Sc5PS5 (C2/m, #12) / HSE / theoretical VBM–CBM gap: 0.00 eV
Mg2CoH4 (Cmcm, #63) / r²SCAN / electron effective mass m_n* (density of states): 0.97 m₀ / N_c at room temperature: 2.4e+19 per cm³ / E(next same-spin CB) − E(lowest CB): 0.68 eV / hole mass: 2.0 m₀ / valence-band density-of-states effective mass: 3.3 m₀ / effective density of states for holes at room temperature: 1.5e+20 per cm³
MgRhCu2 (P4/mmm, #123) / r²SCAN / intensity reflection coefficient at 450 nm: 54 % / intensity reflection coefficient at 550 nm: 59 % / intensity reflection coefficient at 633 nm: 57 % / intensity reflection coefficient at 650 nm: 57 %
Y2PdAl (P4/mmm, #123) / r²SCAN / unscreened intraband plasma energy: 4.27 eV / lowest of the three principal unscreened plasma energies: 4.15 eV / position of the lowest plasmon resonance: 12.33 eV / plasmonic quality factor −ε_1/ε_2 at 633 nm: 0.05 / solar absorptivity of the opaque material: 46 % / visible light transmittance of a 10 nm film: 36 %